Computed values

1. Si, Al–Au complex (Al_Si–Au_Si), charge -1, spin 1/2, about Cs symmetry, nucleus: Si with 3 Si at 2.34 to 2.37 Å and 1 Al at 2.43 Å, 4.49 Å from the atom with the most spin, mean of 2 alike: PBEsol on HSE06 geometries (remark: the isotropic part lacks core polarization) A_iso(²⁹Si) -13.4 MHz, b(²⁹Si) (A∥ = a + 2b) -3.82 MHz